DFT results

HSE06 on r2SCAN geometries run on a-InGaZnO4 model prepared by cooling at 270 K/ps, O atom (bonded to 1 In, 1 Ga and 2 Zn at 1.86 to 2.26 Å), quenched, defect-free, sample ID 8 (remark: such values missed their lab check; a learned potential made the glass) finished: C_Q(¹⁷O) = 1.98 MHz